Calculated properties

An ordered monolayer of the phosphonic acid C11H25O4P (R-PO(OH)2 → RPO3H* + H*, R = 11-hydroxyundecyl, H* on a surface anion) on bare rutile TiO2(110) (2.61 molecules per nm², 1 per cell) was studied in rev-vdW-DF2 (remark: this kind of calculation missed its lab check; sensitive to the slab's thickness; such tilts were far too large), where its off-normal tilt of the molecular chains equals 62 degrees. Within r2SCAN, the recoil ejection of Hf from the surface of (001) face of monoclinic HfO$_{2}$, reconstructed while bare and then modified by O-to-S exchange at 11.4 per nm² (out-of-plane outward kick to Hf, surface bonds 2 Hf-O and 5 Hf-S, 1.36 Å below the highest atom, 1.06 nm² cell, T 0 K) is found to have an average Hf-O bond length to the surface before the kick of 2.12 Å, an average Hf-S bond length to the surface before the kick of 2.62 Å, an initial Bader charge of the Hf recoil atom of 2.30 e, a mean Bader charge on the bonded O neighbors before the kick of -1.30 e and a mean Bader charge on the bonded S neighbors before the kick of -1.10 e.